Simulation summary

Task: estimate the RPBE result for O solute at an asymmetric (9 -5 -4 -3)/(-3 8 -5 -7) boundary (θ = 77°) in HCP Ru (lowest-energy structure located, 8.69 solutes per nm²) (remark: not checked against measurements; the solute changed the boundary's structure; a lower structure may exist).
Answer: segregation energy from its most stable site in bulk Ru (negative if bound) (mean per solute atom) -2.35 eV